DFT results

| Formula | Symmetry | Functional | Result |
|---|---|---|---|
| monoclinic ordered Sn0.25Ge0.75S0.5Te0.125Se0.375 | No. 8 | DFT (PBEsol) | calculated density 5.468 g/cm³; average nearest-neighbor distance ⟨dNN⟩ 2.661 Å; lattice constant a 26.58 Å; length of lattice vector b 3.932 Å; cell length c 6.800 Å; lattice angle β of the conventional cell 94.99 deg |
| monoclinic ordered SrPb2Te0.5Se2.5 | No. 12 | HSE06 hybrid DFT | calculated density 6.840 g/cm³; average nearest-neighbor distance ⟨dNN⟩ 3.119 Å; lattice constant a 23.08 Å; length of lattice vector b 4.434 Å; cell length c 7.680 Å; lattice angle β of the conventional cell 109.4 deg |
| Hf2MoSi2 | P4/mbm | r2SCAN meta-GGA | calculated density 10.19 g/cm³; average nearest-neighbor distance ⟨dNN⟩ 2.541 Å; lattice constant a 6.655 Å; cell length c 3.747 Å; average distance between Mo and its 4 nearest neighbours 2.620 Å |
| monoclinic ordered Hg0.2Zn0.7Cd0.1S0.4Se0.6 | No. 8 | r2SCAN meta-GGA | calculated density 5.609 g/cm³; average nearest-neighbor distance ⟨dNN⟩ 2.413 Å; lattice constant a 33.16 Å; length of lattice vector b 4.032 Å; cell length c 6.984 Å; lattice angle β of the conventional cell 94.02 deg |
| monoclinic Nb3CoRh2 | No. 12 | r2SCAN meta-GGA | calculated density 9.934 g/cm³; average nearest-neighbor distance ⟨dNN⟩ 2.693 Å; lattice constant a 9.600 Å; length of lattice vector b 5.597 Å; cell length c 7.394 Å; lattice angle β of the conventional cell 113.9 deg |
| ZnGeSbP | I212121 | r2SCAN meta-GGA | calculated density 5.043 g/cm³; average nearest-neighbor distance ⟨dNN⟩ 2.448 Å; lattice constant a 5.726 Å; length of lattice vector b 5.805 Å; cell length c 11.52 Å; average distance between P and its 4 nearest neighbours 2.401 Å |
| monoclinic ordered Ti2GaSn1.5Ge1.5 | No. 8 | r2SCAN meta-GGA | calculated density 6.995 g/cm³; average nearest-neighbor distance ⟨dNN⟩ 2.722 Å; lattice constant a 7.577 Å; length of lattice vector b 7.694 Å; cell length c 7.611 Å; lattice angle β of the conventional cell 104.5 deg |
| In6Ga4As3P5Sb2 | Cm | r2SCAN meta-GGA | calculated density 5.074 g/cm³; average nearest-neighbor distance ⟨dNN⟩ 2.503 Å; lattice constant a 34.52 Å; length of lattice vector b 4.188 Å; cell length c 7.222 Å; lattice angle β of the conventional cell 94.13 deg |